DFT results

compound; symmetry; system; theory; remark; result
Mg2ZnCdSSe3; Cm; 2 + 2 superlattice; r²SCAN; -; V/N 25.0 Å^3/atom
B2 PdAl; -; -; GGA-PBEsol; -; "density of states within about 0.4 eV of the Fermi energy 0.321 states/eV per atom; Voigt–Reuss–Hill shear modulus 55.38 GPa; polycrystalline Young's modulus (Hill) 149.9 GPa; elastic stiffness constant C11 206.8 GPa; elastic stiffness constant C12 152.8 GPa; elastic stiffness constant C44 89.18 GPa"
orthorhombic SrNiPdGaSi; Pma2; superlattice, 2/2 stacking; r²SCAN; -; density of states within about 0.4 eV of the Fermi energy 0.578 states/eV per atom
trigonal TiNbNi2Cu2; P-3m1; -; LDA; -; calculated VBM–CBM gap 0.00 eV
hexagonal NpAlGa; P6/mmm; superlattice, 1/1 stacking; r²SCAN-L; doubtful: it includes the strain energy of another functional's geometry; E_form -0.28 eV per atom
orthorhombic BaCaCu2AsSb; Pmma; superlattice, 1/1 stacking; r²SCAN; -; average distance from Ba to its 12 nearest neighbors 3.434 angstrom
Cu2AgIn; Pmmn; -; PET-OMAD-S (machine-learned potential); -; E_form 0.01 eV per atom
HfTiCl6; P-31m; -; HSE06+D3(BJ); doubtful; largest single-site spin moment (m_max) 0.002 Bohr magnetons
Na2SrS2; P-3m1; -; GGA-PBEsol; -; E_form -1.50 eV per atom
rhombohedral Mg2ScN; R-3m; -; r²SCAN; -; "lattice constant a 3.206 angstrom; length of lattice vector c 23.69 angstrom; density 2.541 g/cc; mean nearest-neighbor separation 2.394 angstrom; average distance from Mg to its 3 nearest neighbors 2.123 angstrom"
tetragonal SiGeS4; I-4; superlattice, 1/1 stacking; optB88-vdW; doubtful: it relaxed to a cell whose proportions differ from the given one's by over 8%; V/N 22.9 Å^3/atom
germanium phosphide; -; two-dimensional (2D) nanosheet; HSE06+D3; -; calculated VBM–CBM gap 2.09 eV